Crystal & Symmetry & Case & Theory & Remark & Mean electron effective mass [m_e] & experimental value \\
\hline
GeSi$_{2}$O$_{6}$ & C2, no. 5 & - & PBE & - & 0.54 & - \\
SbSCl & Pnma & - & rev-vdW-DF2 & - & 0.71 & - \\
MgCu$_{2}$TiTe$_{4}$ & I-4, no. 82 & - & PBE & doubtful & 0.77 & - \\
Li$_{2}$TaNbSe$_{6}$ & R3, no. 146 & - & PBE & - & 0.35 & - \\
InGaAl2Se6 & Cm & -1.2% biaxial strain in the (001) plane & GLLB-SC & - & 0.31 & - \\
CsRbZrCl$_{6}$ & F-43m, no. 216 & - & PBE & doubtful & 2.46 & - \\
Tl3AsO3 & R3m & - & PBEsol & - & 0.58 & - \\
cadmium(II) iodide & - & ultrathin sheet, in-plane ε$_{xx}$ = ε$_{yy}$ = -2% & PBE & - & 0.48 & - \\
KScSn$_{2}$O$_{6}$ & P4/mmm, no. 123 & - & AM05 & - & 0.24 & - \\
W$_{2}$Mo$_{2}$S$_{3}$Te$_{5}$ & Pm, no. 6 & - & optB88-vdW & doubtful: the gap is so narrow that the bands may be inverted & 0.56 & - \\
Ga2TeSe & P63mc & - & PBEsol+D3(BJ) & doubtful: the gap is so narrow that the bands may be inverted & 0.07 & - \\
Ag2TaNbO6 & R3 & - & PBEsol & - & 0.61 & - \\
Sr2CaTi2O7 & I4mm & +0.75% biaxial strain in the (100) plane & PBE & - & 0.62 & - \\
cesium lead tribromide & Amm2, no. 38 & ε_[010] = -1.2%, uniaxial & LDA & - & 0.21 & - \\
MgSnGe2N4 & Cm & - & LDA & - & 0.55 & - \\
beta-germanium(IV) nitride & - & - & PBEsol & - & 0.25 & - \\
Sc$_{5}$GaN$_{6}$ & C2/m, no. 12 & - & PBE & - & 0.28 & - \\
LaYAl2O6 & I-42m & -3% uniaxial strain along [001] & PBEsol & - & 0.62 & - \\
CsNaBeF$_{4}$ & P6$_{3}$, no. 173 & - & PBEsol & - & 0.56 & - \\
Cd$_{3}$S$_{2}$Se & Cm, no. 8 & (100) plane strained biaxially by -2.25% & PW91 & - & 0.10 & - \\
corundum-type indium sesquioxide & - & - & mBJ & - & 0.28 & In2O3 (Ia-3): electron mass = 0.3 m_e (crystalline) \\
hexagonal cadmium(II) sulfide & - & applied [11-20]–[0001] shear of +4.5% & PBE+D3(BJ) & - & 0.12 & unstrained CdS (wurtzite, P63mc): electron mass = 0.21 m_e (300 K) \\
Li$_{6}$HgCl$_{8}$ & Fm-3m, no. 225 & - & PBE & - & 0.49 & - \\
Sr2HfTiO6 & I4/m & +2.4% biaxial strain in the (001) plane & PBEsol & - & 0.71 & - \\
orthorhombic germanium monosulfide & Pnma, no. 62 & ε_[001] = +2%, uniaxial & rev-vdW-DF2 & doubtful & 0.27 & - \\
BeZn3S4 & P3m1 & +2% biaxial strain in the (11-20) plane, other dimensions held & PBEsol & - & 0.20 & - \\
Y$_{2}$GeSiO$_{7}$ & Pm, no. 6 & - & PBE & - & 0.52 & - \\
In$_{2}$GaP$_{3}$ & Cc, no. 9 & - & LDA & - & 0.07 & - \\
BiTaO4 & Cmmm & - & mBJ & doubtful & 0.43 & - \\
Sc$_{3}$YB$_{2}$N$_{6}$ & Cm, no. 8 & -3% (100) biaxial strain, out-of-plane dimension fixed & PBEsol & - & 1.02 & - \\
GeSiO$_{4}$ & P2$_{1}$, no. 4 & 4 GPa & LDA & - & 0.50 & - \\
InGa2AlO6 & R3 & - & PBE & - & 0.25 & - \\